Simulation summary

## H adatom on Ir(111) already carrying 2.9 I atoms/nm², slab cell with a surface area of 1.03 nm²
RPBE//rev-vdW-DF2 results
remark: the same calculation in rev-vdW-DF2 missed its lab check on clean surfaces
formation energy relative to H₂(g): -0.32 eV
change in adsorbate binding energy from the clean surface (positive = weakened, negative = strengthened): 0.06 eV